First-principles data

According to r²SCAN, YSc5N6 [C2/m] has a density of 4.61 g cm⁻³, an E_hull (compound itself excluded from the hull) of 39 meV per atom and a cohesion energy of 6.52 eV/atom.
According to r²SCAN, Sr2NiRh [Amm2] has a density of 5.27 g cm⁻³, an E_hull (compound itself excluded from the hull) of 43 meV per atom, a cohesion energy of 3.57 eV/atom and a density of states at the Fermi level of 0.43 per eV per atom.
According to r²SCAN, YPd6Cd5 [P2/m] has a density of 10.14 g cm⁻³, an E_hull (compound itself excluded from the hull) of 13 meV per atom, a cohesion energy of 3.38 eV/atom and a density of states at the Fermi level of 0.41 per eV per atom.
According to r²SCAN, HoMn2Ge2 [I4/mmm] has a density of 7.81 g cm⁻³, an E_hull (compound itself excluded from the hull) of -64 meV per atom and a density of states at the Fermi level of 0.50 per eV per atom.
According to r²SCAN, W11Ru4 [P42/mnm] has a density of 17.44 g cm⁻³, an E_hull (compound itself excluded from the hull) of 101 meV per atom, a cohesion energy of 7.44 eV/atom and a density of states at the Fermi level of 0.78 per eV per atom.
According to r²SCAN, Pt31RhS32 [Immm] has a density of 9.98 g cm⁻³, an E_hull (compound itself excluded from the hull) of 9 meV per atom, a cohesion energy of 4.85 eV/atom and a density of states at the Fermi level of 0.00 per eV per atom.
At the r²SCAN+rVV10 level, LiNdBi [Pnma] shows a density of 7.82 g cm⁻³, an E_hull (compound itself excluded from the hull) of 6 meV per atom and a density of states at the Fermi level of 0.13 per eV per atom.
At the r²SCAN level, scheelite calcium wolframate shows a density of 6.13 g cm⁻³, an E_hull (compound itself excluded from the hull) of -135 meV per atom and a cohesion energy of 6.44 eV/atom. Measurements on it find a density of 6.1 g/cm³ (scheelite, single crystal).
At the r²SCAN level, Sr2Ga3Ge [Fmmm] shows a density of 5.02 g cm⁻³, an E_hull (compound itself excluded from the hull) of -15 meV per atom, a cohesion energy of 3.31 eV/atom and a density of states at the Fermi level of 0.22 per eV per atom.
According to r²SCAN+rVV10, ordered GeTe0.25Se0.75 [R3m] has a density of 5.56 g cm⁻³, an E_hull (compound itself excluded from the hull) of 66 meV per atom and a cohesion energy of 3.48 eV/atom.
According to r²SCAN+rVV10, Ag2HgGeSe4 [I-42m] has a density of 6.40 g cm⁻³, an E_hull (compound itself excluded from the hull) of 23 meV per atom, a cohesion energy of 2.96 eV/atom and a density of states at the Fermi level of 0.00 per eV per atom.
According to r²SCAN+rVV10, CuMgInTe3 [C2221] has a density of 5.23 g cm⁻³, an E_hull (compound itself excluded from the hull) of 17 meV per atom and a cohesion energy of 3.23 eV/atom.